Simulation summary

InGaZnO4 in the amorphous state, O atom (bonded to 2 In, 1 Ga and 1 Zn; 2.54 Å from the defect) at an O vacancy (charge +2; the missing O was bonded to 2 In, 1 Ga and 1 Zn; nearest metals Ga at 2.2 Å, Zn at 2.4 Å, In at 2.4 Å, In at 3.0 Å and Zn at 3.4 Å)
functional: HSE06 on r2SCAN geometries
remark: such values missed their lab check; a learned potential made the glass
C_Q(¹⁷O): 1.65 MHz